Simulation summary

According to r²SCAN+rVV10, monoclinic (P21/c) HfO2 with Sc on 6.25% of cation sites and H on 3.12% of anion sites (stress-free, one quasi-random Hf30Sc2O62H2 cell) has a mean Z* of Sc of 3.87 e, a mean Z* of Hf of 5.10 e, a mean Z* of O of -2.56 e and a mean Z* of H of -0.90 e.